Calculated properties

an isolated pair of neutral Co and Re atoms, lowest electronic state found, head-on collision, by centre-of-mass energy; scalar-relativistic r2SCAN (remark: not checked against measurements; r2SCAN's free Co atom has a configuration that isn't the lowest in CCSD(T); lacks spin-orbit coupling, which matters here); r_min at 1 eV: 1.697 Å; r_min at 3 eV: 1.606 Å; r_min at 10 eV: 1.452 Å; r_min at 30 eV: 1.271 Å; r_min at 100 eV: 1.052 Å
an isolated pair of neutral Rh and W atoms, lowest electronic state found, head-on collision, by centre-of-mass energy; scalar-relativistic Hartree-Fock (remark: not checked against measurements; lacks spin-orbit coupling, which matters here); r_min at 10 eV: 1.647 Å; r_min at 30 eV: 1.414 Å; r_min at 100 eV: 1.169 Å
isolated neutral Re–Bi diatomic system, energies in the center-of-mass system, collision at zero impact parameter, lowest state found; scalar-relativistic CCSD(T) (remark: not checked against measurements; lacks spin-orbit coupling, which matters here); r_min at 1 eV: 2.114 Å; r_min at 3 eV: 2.015 Å; r_min at 10 eV: 1.833 Å; r_min at 30 eV: 1.606 Å; r_min at 100 eV: 1.311 Å
an isolated pair of neutral Ti and I atoms, lowest electronic state found, head-on collision, by centre-of-mass energy; scalar-relativistic LDA (remark: not checked against measurements); r_min at 1000 eV: 0.611 Å; r_min at 3000 eV: 0.427 Å
isolated neutral Rb–Au diatomic system, energies in the center-of-mass system, collision at zero impact parameter, lowest state found; scalar-relativistic CCSD(T) (remark: not checked against measurements); r_min at 1 eV: 2.076 Å; r_min at 3 eV: 1.954 Å; r_min at 10 eV: 1.730 Å; r_min at 30 eV: 1.481 Å; r_min at 100 eV: 1.201 Å; r_min at 300 eV: 0.959 Å
isolated neutral Cs–Pb diatomic system, energies in the center-of-mass system, collision at zero impact parameter, lowest state found; scalar-relativistic Hartree-Fock (remark: not checked against measurements); r_min at 300 eV: 1.070 Å; r_min at 1000 eV: 0.798 Å; r_min at 3000 eV: 0.583 Å
isolated neutral K–Ca diatomic system, energies in the center-of-mass system, collision at zero impact parameter, lowest state found; scalar-relativistic LDA (remark: not checked against measurements); r_min at 1 eV: 2.616 Å; r_min at 3 eV: 2.090 Å; r_min at 10 eV: 1.662 Å; r_min at 30 eV: 1.326 Å; r_min at 100 eV: 0.972 Å; r_min at 300 eV: 0.723 Å
an isolated pair of neutral As atoms, lowest electronic state found, head-on collision, by centre-of-mass energy; scalar-relativistic ωB97M-V (remark: not checked against measurements); r_min at 1 eV: 1.665 Å; r_min at 3 eV: 1.609 Å; r_min at 10 eV: 1.479 Å; r_min at 30 eV: 1.290 Å; r_min at 100 eV: 1.032 Å; r_min at 300 eV: 0.809 Å